Computed values

(010) orthorhombic IrTiGe surface in Pnma, 7.9 Å film / r2SCAN+rVV10 / ionization potential 4.61 eV
Nb2Mo3N5 in P-6m2, neutral Mo vacancy (site 1 of 2), 40-atom cell / r2SCAN meta-GGA / electronic density of states near the Fermi level (within about 0.4 eV) 0.364 states/eV per atom
SrCo2Ga2 in I4/mmm, (100) surface, 4.1 Å film / DFT (PBEsol) (remark: doubtful) / spin polarisation near the Fermi level -46.55 %
(100) monoclinic Al3In2P2As3 surface in C2, 9.1 Å film / r2SCAN+SOC / electron affinity 3.49 eV
tetragonal ZnPt7Si2 in I4/mmm / r2SCAN meta-GGA / electronic density of states near the Fermi level (within about 0.2 eV) 0.390 states/eV per atom
EuI2 in Pbca, Br substituting for I (3-fold site), 1 in 16 / DFT (PBEsol) / total spin moment ms of the cell 56 Bohr magnetons / largest atomic spin magnetic moment 6.942 Bohr magnetons
monoclinic Li2Cs3Br5 in Cm, I_Br defect (3-fold site), 1 in 15 / r2SCAN meta-GGA / substitution energy 0.71 eV
monoclinic Au7Pd3 in C2/m, Au_Pd⁰ defect (next to 10 Au and 2 Pd), 30-atom cell / DFT (PBEsol) / electronic density of states near the Fermi level (within about 0.4 eV) 0.384 states/eV per atom
Ti2MoCo in P4/mmm / MS-PBEl / electronic density of states near the Fermi level (within about 0.4 eV) 0.842 states/eV per atom / spin polarisation near the Fermi level 5.93 % / largest atomic spin magnetic moment 1.092 Bohr magnetons
ZrCuGaSe3 in Cmcm, (110) surface, 10.8 Å film / HSE12s / ionization potential 5.50 eV
tetragonal Cu2CaSiS4 in I-42m, Pd_Cu defect, 1 in 8 / HSE06 hybrid DFT / calculated HOMO-LUMO gap 1.386 eV / total spin moment ms of the cell 1 Bohr magnetons / largest atomic spin magnetic moment 0.571 Bohr magnetons
cubic Ti2C, Ge_Ti defect, 1 in 32 / HSE06 hybrid DFT (remark: doubtful: it includes the strain energy of another functional's geometry) / substitution energy 3.06 eV
(110) cubic CdPo surface in F-43m, 11.8 Å film / DFT (PBEsol) / calculated bandgap energy 0.57 eV
Fe10Ga5Sn in Immm / SevenNet-l3i5 (machine-learned potential) (remark: doubtful: the cell and its end members may not have kept one structure) / ΔE_mix vs. Cmmm Fe5Ga3 and Cmmm Fe5Sn3 14.40 meV/atom
cubic PdFe15 in Pm-3m, Pd_Fe⁰ defect (site 1 of 4), 32-atom cell, Fe-rich / r2SCAN meta-GGA / defect formation enthalpy ΔHf 0.43 eV
monoclinic Ga4NiSc in P21/m, In_Ga defect (2-fold site), 1 in 16 / GAM (remark: doubtful: it includes the strain energy of another functional's geometry) / substitution energy 0.84 eV